Sr7Pb3N2 (space group Cmmm) by r²SCAN -> magnetic moment per atom 0.00 μ_B/atom
Tl3VS4 (space group I-43m, #217) by r²SCAN -> magnetic moment per atom 0.00 μ_B/atom
Fe3PaO8 (space group Cm, #8) by r²SCAN+U -> density 6.22 g/cc, energy above the convex hull of competing phases 171 meV/atom, Fermi-level density of states 0.12 per eV per atom
KBaGdWO6 (space group F-43m, #216) by r²SCAN -> formation enthalpy -2.95 eV per atom